Calculated properties

| crystal | symmetry | theory | result |
|---|---|---|---|
| Rb4Zr6BCl18 | C2/m | r2SCAN+rVV10 | average Bader volume of Rb 28.4 Å3; average Bader volume of Zr 13.0 Å3; average Bader volume of B 17.2 Å3; average Bader volume of Cl 31.6 Å3 |
| Pt₂CuSn₄ | R3̄m | DFT-r2SCAN | DOS at the Fermi level (SOC included) 0.34 per eV per atom |
| InW₃O₉ | P6mm | r2SCAN+U | VLT (10 nm film) 88 %; spectral width of the indefinite-permittivity range 0.41 eV; ⟨ε2^inter⟩ (800–2500 nm) 0.49 |
| SrCmVO4 | Aem2 | r2SCAN+U | hole effective mass along the a axis 2.4 mₑ; mh* along b 3.1 mₑ; hole effective mass along c 27 mₑ |
| GdRhIn | P6̄2m | DFT-r2SCAN | average Bader volume of Gd 17.9 Å3; average Bader volume of Rh 24.6 Å3; average Bader volume of In 21.8 Å3 |
| olivine-type NaTmGeO₄ | - | DFT-r2SCAN | stiffness matrix element C11 182 GPa; stiffness matrix element C12 65.6 GPa; stiffness matrix element C13 76.7 GPa; stiffness matrix element C22 164 GPa; stiffness matrix element C23 60.2 GPa; stiffness matrix element C33 181 GPa |
| La₂ScGe₂ | Immm | DFT-r2SCAN | ρ × λ (worst axis) 83.2 ×10⁻¹⁶ Ω m² |
| C₁₈H₁₂F₂O₆ | P2₁/c | r2SCAN+rVV10 | energy offset between the first and second valence bands 0.00 eV |
| Na₂SeF₆ | P3̄1m | DFT-r2SCAN | Se 4p electron count per atom (filled states) 1.6; occupied Se 4p band centre relative to the VBM -6.23 eV; F 2p electron count per atom (filled states) 5.5; occupied F 2p band centre relative to the VBM -3.16 eV |
| CaBe₂P₂ | P3̄m1 | DFT-r2SCAN | electron mass m* in the basal (ab) plane 0.31 mₑ; me* along c 6.5 mₑ |
| Ti₃NbMn₂ | P4/mmm | DFT-r2SCAN | average Bader volume of Ti 10.8 Å3; average Bader volume of Nb 21.8 Å3; average Bader volume of Mn 17.3 Å3 |
| Cr₃Nb₅Se₂₀ | Pm | DFT-HSE06 | calculated bandgap energy 0.00 eV |